DFT results

| crystal | symmetry | case | theory | remark | result |
|---|---|---|---|---|---|
| bulk fcc Cu | - | stress-free | r2SCAN+rVV10 | not checked against measurements | lattice constant a 3.569 Å |
| Al(C2H5)2(ads) → Al(C2H5)(ads) + C2H5(ads) on RuAl(100) with Al termination | - | - | RPBE//rev-vdW-DF2 | - | activation barrier from the adsorbed reactant 0.63 eV |
| coherently strained V on Rh(100) | - | - | r2SCAN+rVV10 | - | biaxial misfit strain (positive if stretched) (against its own bcc (100)) -10.0 %; biaxial misfit strain (positive if stretched) (against fcc (100) at the same volume per atom) 1.1 % |
| BPSG with an atomic ratio B:P:Si = 3:2:14 (modeled as Si28B6P4O75) | - | one NH3 molecule, site: bottleneck of one cell, ring atoms: 8 Si, 3 B, 1 P, 12 O, center to nearest atom of undisturbed glass: 2.08 Å, closest contact: H–O 1.91 Å | r2SCAN on r2SCAN+rVV10 geometries | not checked against measurements; the glass is a bond-switching model; a lower path may be missing | barrier to permeation (highest point of the easiest path through the glass, relative to the free gas) 0.82 eV |
| amorphous In-Ga-Zn oxide (In:Ga:Zn = 5:1:6) | - | In atom (bonded to 5 O; 2.73 Å from the defect) at interstitial H (charge -1; as H on metal; nearest metals Zn at 1.6 Å, Zn at 1.7 Å, In at 2.7 Å, In at 3.4 Å and Ga at 3.6 Å) | r2SCAN meta-GGA | not checked against measurements; a learned potential made the glass; usually not the lowest form at this charge; includes a lasting rearrangement of the glass; without the cell's charged background, about 0.2 eV higher per unit of positive charge; with the core hole its sign may differ | initial-state In 1s binding-energy shift (relative to its element's mean in the defect-free film) -0.29 eV; initial-state In 1s binding-energy shift (relative to the same atom without the defect) -0.34 eV |
| rhodium aluminide | No. 221 | Cl bound to the Al vacancy, Cl adjacent to 8 Rh and 6 Al | r2SCAN meta-GGA | - | shortest Cl-Rh distance 2.69 Å; shortest Cl-Al distance 2.98 Å; distance of Cl from the nearest ideal Al site (a vacated one) 0.00 Å |
| tetragonal barium titanate | - | Cu_Ti | r2SCAN with HSE06 band edges | the perfect host is probably unstable at 0 K; a further charge may be stable; this method missed its lab check | highest stable charge 0.00 e; lowest stable charge -3 e |
| otherwise H-terminated Si(001)-(2×1) | - | reaction P(SiH3)3(g) → P(SiH3)2* + SiH3* (dissociative adsorption) at the two atoms of one dimer (bare Si and bare Si), 2.36 nm² surface cell | rev-vdW-DF2//r2SCAN+rVV10 | not checked against measurements | adsorption energy before reaction (negative if bound) -1.38 eV; reaction energy (from the separated reactants to the product) -2.51 eV |